Crystal, Space group, System, Theory, Remark, A_iso(⁴⁷Ti) [MHz], Dipolar hyperfine constant T for ⁴⁷Ti (A∥ = a_iso + 2T) [MHz]
anatase TiO2, I41/amd, "Fe on Ti's site, charge -1, spin 5/2, about D2d symmetry, nucleus: Ti with 6 O at 1.87 to 1.99 Å, 3.75 Å from the atom with the most spin, mean of 4 alike", r²SCAN on HSE06 geometries, hardly checked against measurements for such a metal; in a test radical the isotropic part was over 25% off the all-electron value, -0.83, -0.21